Computed values

| Formula | Symmetry | Functional | Real part of the dielectric function at 633 nm | ε_2 at 633 nm |
|---|---|---|---|---|
| Zr3Pt2AuAl3 | P-62m, no. 189 | r2SCAN | 1.1 | 24 |
| TiNi4Cu | F-43m, no. 216 | r2SCAN | -10 | 23 |
| BaMn2Al9 | P6/mmm | r2SCAN | 3.9 | 28 |
| PtCu7 | Fm-3m | r2SCAN | -15 | 17 |
| LaZnIn3 | I-4m2, no. 119 | r2SCAN | -3.0 | 30 |
| Hf3RuGa3 | Cmcm, no. 63 | r2SCAN | -2.2 | 18 |
| RbHPo | Amm2, no. 38 | r2SCAN+rVV10 | -1.2 | 0.31 |
| WCr4Ir | F-43m, no. 216 | r2SCAN | -7.0 | 49 |
| Ca2Pt4AgSb3 | P-4m2 | r2SCAN | -2.3 | 10 |
| CaCu3Co4O12 | Im-3, no. 204 | r2SCAN+U | 12 | 5.0 |
| Sr2Pt5Zn5 | Pmmm, no. 47 | r2SCAN | -9.2 | 14 |
| MgCu4P3 | P4/mmm, no. 123 | r2SCAN | 8.9 | 12 |
| Cu4Zn | I4/m, no. 87 | r2SCAN | -14 | 2.4 |
| Ca2Ni2GeSi | P4mm | r2SCAN | 1.4 | 15 |
| CaMnGe3 | P6_3/mmc, no. 194 | r2SCAN | 7.3 | 27 |
| CaIn3Bi2 | C2/c | r2SCAN+rVV10 | -20 | 27 |
| Y5AgSi2 | I4/mcm, no. 140 | r2SCAN | -3.1 | 11 |
| In6Sn | R-3, no. 148 | r2SCAN | -38 | 23 |
| WMo6Cr | P4/mmm, no. 123 | r2SCAN | 3.2 | 29 |
| LaMg2Rh2 | I4/mmm, no. 139 | r2SCAN | -1.2 | 21 |
| Y2CuGa2 | P4/mbm, no. 127 | r2SCAN | -4.6 | 15 |
| V2FeCo | P4/mmm | r2SCAN | 8.2 | 26 |
| L21 Ru2NbAl | - | r2SCAN | 30 | 22 |
| Ni2RhPtGe2 | P4mm, no. 99 | r2SCAN | 3.8 | 22 |
| CrTeS | P3m1, no. 156 | r2SCAN+rVV10 | 3.9 | 11 |
| SrCaPtGa | Amm2, no. 38 | r2SCAN | -6.0 | 11 |
| Mg5Pd4Ag | P4/mmm, no. 123 | r2SCAN | -12 | 5.7 |
| BaCoSi2 | Pmmn, no. 59 | r2SCAN | -1.8 | 13 |
| MgNb2Ni9 | P4/mmm, no. 123 | r2SCAN | 0.57 | 43 |
| Ba2Ni5Sn4 | C2/m | r2SCAN | -1.3 | 12 |
| Sr2NiRh3Sn4 | P-4m2, no. 115 | r2SCAN | -6.8 | 12 |
| VW5Cr4 | P4/mmm, no. 123 | r2SCAN | 5.5 | 29 |